PBEsol gives the (110) surface of Zr2Ni2In in Cmmm (15.0 Å film) an E_surf of 2.1 J/m2.
SevenNet-l3i5 (machine-learned potential) gives Au substituting for Ru in MnRu2As in Fm-3m (1 in 16) a substitution energy of 2.0 eV.
r2SCAN gives a neutral vacancy on the O sublattice (V(O)) (site 2 of 8) in Cd2MgO8Zn5 in Pm (32-atom cell, μi = μi(pure element)) an energy of formation of 4.3 eV.
PET-OMat-S (machine-learned potential) gives La at the Ba position (La(Ba)) (site 2 of 2) in BaSb in P-62m (substitution level 1/18) a substitution energy of -0.1 eV.
r2SCAN gives Cu substituting for Mg in MgCd2HgTe4 in Pm (1 in 4) a unit-cell parameter a of 7.943 Å, a lattice parameter b of 4.598 Å, a unit cell dimension c of 7.953 Å, an average nearest-neighbor distance at the 4-coordinate dopant site of 2.597 Å and a volume change per atom of -1.950 %.
PBEsol predicts that the (0001) surface of AcAt3 in P63/m (7.4 Å film) has an ionisation energy of 5.5 eV.
mBEEF predicts that Au at the Si position (Au(Si)) in barium disilicide in P6/mmm (6.25% Au substitution) has a N(E) within ~0.4 eV of EF of 0.440 states/eV per atom.
r2SCAN predicts that a neutral vacancy on the Pt sublattice (V(Pt)) in CoPtZn2 in P4/mmm (32-atom host supercell) has a mean outward relaxation of the nearest neighbours around the defect of -0.034 Å and a largest atomic shift in the host crystal of 0.057 Å.
PBEsol+DMFT gives the (1 0 0) CrHfN surface in P4/nmm (thickness t = 7.7 Å) a largest screened d-shell local moment in the paramagnetic phase of 1.912 Bohr magnetons, a largest equal-time local magnetic moment of any d shell of 2.773 Bohr magnetons and a mass enhancement factor of 2.440.
r2SCAN gives a neutral vacancy on the Al sublattice (V(Al)) (site 1 of 2) in Al4CoIrNi2 in I4mm (32-atom host supercell) a mean outward relaxation of the nearest neighbours around the defect of -0.035 Å and a largest atomic shift in the host crystal of 0.115 Å.
HSE06 gives the (001) surface of IrRh8 in I4/mmm (7.6 Å film) a N(E) within ~0.2 eV of EF of 1.404 states/eV per atom.
HSE06 predicts that the (0 1 0) Au4La3Sn2 surface in C2/m (thickness t = 7.0 Å) has a N(E) within ~0.2 eV of EF of 0.379 states/eV per atom.